DFT results

Formula & Space group & System & Method & Remark & Result \\
\hline
(100) VCo$_2$NiSi$_2$ surface & Pmn2$_1$, no. 31 & 7.3 Å thick & rVV10 & - & density of states within about 0.2 eV of the Fermi level 0.730 states/eV per atom \\
YTiGe & P4/nmm & - & r²SCAN & - & density of states within about 0.2 eV of the Fermi level 0.920 states/eV per atom \\
LaAu$_2$Sn & Fm$\bar{3}$m, no. 225 & - & PBE & - & density of states within about 0.2 eV of the Fermi level 0.428 states/eV per atom; mean Fermi velocity 8.322 10⁵ m/s \\
Al2Cu & - & (100) film, about 13 Å thick & r²SCAN & doubtful & density of states within about 0.2 eV of the Fermi level 0.327 states/eV per atom \\
(110) TiW$_6$ surface & C2/m, no. 12 & 8.6 Å thick & r²SCAN & - & density of states within about 0.2 eV of the Fermi level 0.741 states/eV per atom \\
(001) CrB-type nickel monoboride surface & - & 5.9 Å thick & r²SCAN & - & density of states within about 0.2 eV of the Fermi level 0.299 states/eV per atom \\
MnFe2Co2 & C2/m & (001) surface, 13.3 Å film & PBEsol & - & density of states within about 0.2 eV of the Fermi level 1.076 states/eV per atom; spin polarisation near the Fermi level 7.09 %; largest spin moment on one atom 2.657 μB \\
Ag$_3$Al & Pmmn, no. 59 & - & r²SCAN & - & density of states within about 0.2 eV of the Fermi level 0.295 states/eV per atom \\
(010) HfZrN$_2$ surface & C2/m, no. 12 & 6.5 Å thick & PW91 & - & density of states within about 0.2 eV of the Fermi level 0.439 states/eV per atom \\
Si3CGe2 & I-4m2 & (100) surface, 5.5 Å film & PBE & - & density of states within about 0.2 eV of the Fermi level 0.440 states/eV per atom \\
(010) ZrTaMo surface & Cmmm, no. 65 & 6.9 Å thick & RPBE & - & density of states within about 0.2 eV of the Fermi level 1.533 states/eV per atom \\
(100) CoCuAl surface & I4mm, no. 107 & 7.2 Å thick & PBEsol & - & density of states within about 0.2 eV of the Fermi level 0.997 states/eV per atom \\